DFT results

α-cristobalite SiO2(101) with 4.9 single silanols per nm², band of the Mo-Cl stretch of Cl bonded to Mo (mixed with the skeletal bend at Mo bonded to three Cl and two O; one mode per cell) at the reacting site before the step O-MoOCl3* + H2S → O-MoOCl2(SH)* + HCl (earlier: MoOCl4 binds at O-H and loses Cl as HCl), 1.6 nm² cell; r2SCAN+rVV10 (remark: less sure, as it couples to atoms that were held); contribution of the assigned motion to the band 46 %